ScHI2 [R3m] by DFT-r2SCAN => mh* (harmonic average over directions) 1.185 m_e
MnIrCl6 [C2] by r2SCAN+rVV10 => calculated band gap 0.0 eV
monoclinic ordered Zr0.5Ti0.5Se0.25S1.75 [Cm, monoclinic] by r2SCAN+D3(BJ) => mean interatomic distance between selenium and its 3 nearest neighbouring atoms 2.606 Å, mean interatomic distance between sulfur and its 3 nearest neighbouring atoms 2.494 Å
tetragonal CuPdAgTa [P4/nmm, tetragonal] by MACE-MPA-0 (machine-learned potential) => atomic volume 16 Å³ per atom
monoclinic BiKO2 (100) [C2/c, monoclinic], 6.4 Å slab by DFT-PBEsol => electron affinity 2.7 eV
orthorhombic Cu5Ni (010) [Amm2, orthorhombic], 3.8 Å slab by r2SCAN+rVV10 (remark: doubtful: it includes the strain energy of another functional's geometry) => surface formation energy 2.2 J/m2
o-erbium manganite by DFT-HSE06 => net magnetic moment μ 1.4 Bohr magnetons per atom
Ag2SnSe2Te [Cm], As substituting for Te, 1 in 6 by vdW-DF2 (remark: doubtful: it includes the strain energy of another functional's geometry) => ΔE_sub 0.7 eV